DFT results

## Ho2Rh5B4 in No. 69
phonons alone in r²SCAN, at 300 K results
electron λ_mfp (300 K, r2SCAN): 5.0 nm

## β-WB in No. 63
phonons alone in r²SCAN, at 300 K results
electron λ_mfp (300 K, r2SCAN): 6.2 nm

## Nb3Ir in Pm-3n
phonons alone in r²SCAN, at 300 K results
electron λ_mfp (300 K, r2SCAN): 5.4 nm

## Hf3MoZn2 in P-3m1
phonons alone in r²SCAN, at 300 K results
electron λ_mfp (300 K, r2SCAN): 3.3 nm

## Sc3P2Te in No. 194
phonons alone in r²SCAN, at 300 K results
electron λ_mfp (300 K, r2SCAN): 15.1 nm

## CrSi2-type TaGe2
phonons alone in r²SCAN, at 300 K results
electron λ_mfp (300 K, r2SCAN): 5.1 nm

## Y3ZrN4 in No. 65
phonons alone in r²SCAN, at 300 K results
electron λ_mfp (300 K, r2SCAN): 12.2 nm

## Ni3RuSi4 in Pm
phonons alone in r²SCAN, at 300 K results
electron λ_mfp (300 K, r2SCAN): 9.1 nm

## Sr4PdCu3 in No. 25
phonons alone in r²SCAN, at 300 K results
electron λ_mfp (300 K, r2SCAN): 13.9 nm

## La4CO3 in No. 65
phonons alone in r²SCAN, at 300 K results
electron λ_mfp (300 K, r2SCAN): 6.1 nm

## Tb2Rh4Ga3 in No. 64
phonons alone in r²SCAN, at 300 K results
electron λ_mfp (300 K, r2SCAN): 5.7 nm

## TmNiGe2 in No. 63
phonons alone in r²SCAN, at 300 K results
electron λ_mfp (300 K, r2SCAN): 5.9 nm